Compound & Space group & Method & Remark & Result \\
\hline
orthorhombic Tl₂GeTe₄ & Pnma & r²SCAN+rVV10 & - & bulk modulus B 25 GPa \\
rhombohedral Sn₂Na₂Rb₂Sb₂BrCl(0001) & R3m & r²SCAN & may be polar & surface energy γ 0.33 J m⁻² \\
monoclinic In₂MgP₁₂N₂₂ & C2/m & HSE & - & calculated minimum vertical gap between the valence and conduction bands 4.38 eV; crystallographic density D_x 3.53 g cm⁻³; decomposition energy (negative if stable) 6 meV per atom \\
orthorhombic SnTi₂O₆ & Pbcn & r²SCAN & - & calculated bandgap 3.08 eV \\